Simulation summary

PBEsol+DMFT run on NiIn2GeO6 (space group R3) finished: largest long-lived d-shell local moment in the paramagnetic state = 1.881 Bohr magnetons, maximum instantaneous local moment of a d shell = 1.914 Bohr magnetons
PBEsol+DMFT run on MnGa₄ (space group #166), vanadium on the gallium site, 1/24 substitution finished: largest long-lived d-shell local moment in the paramagnetic state = 0.502 Bohr magnetons, maximum instantaneous local moment of a d shell = 1.960 Bohr magnetons
PBEsol+DMFT run on Na₂MnTiS₄ (space group #10) finished: largest long-lived d-shell local moment in the paramagnetic state = 4.380 Bohr magnetons, maximum instantaneous local moment of a d shell = 4.436 Bohr magnetons
PBEsol+DMFT run on Hf₃ZrRu₄Co₁₆ (space group #215) finished: largest long-lived d-shell local moment in the paramagnetic state = 0.609 Bohr magnetons, maximum instantaneous local moment of a d shell = 1.569 Bohr magnetons, ratio of the quasiparticle effective mass to the band mass = 1.802
PBEsol+DMFT run on LiLa2FeO6 (space group R-3), Lu substituting for La, 12.5% Lu (remark: not the ground state) finished: largest long-lived d-shell local moment in the paramagnetic state = 2.835 Bohr magnetons, maximum instantaneous local moment of a d shell = 3.102 Bohr magnetons
PBEsol+DMFT run on RuIrO4 (space group I41md) finished: largest long-lived d-shell local moment in the paramagnetic state = 0.344 Bohr magnetons, maximum instantaneous local moment of a d shell = 1.497 Bohr magnetons, ratio of the quasiparticle effective mass to the band mass = 1.253
PBEsol+DMFT run on Ti₄Fe₂As₃, (010)-oriented film, ~11 Å thick ({10-10} of the parent hexagonal lattice), outermost Ti replaced by Nb finished: largest long-lived d-shell local moment in the paramagnetic state = 2.063 Bohr magnetons, maximum instantaneous local moment of a d shell = 2.434 Bohr magnetons
PBEsol+DMFT run on Zr2Ti4CrN7 (space group I4/mmm) (remark: not the ground state) finished: largest long-lived d-shell local moment in the paramagnetic state = 2.284 Bohr magnetons, maximum instantaneous local moment of a d shell = 2.754 Bohr magnetons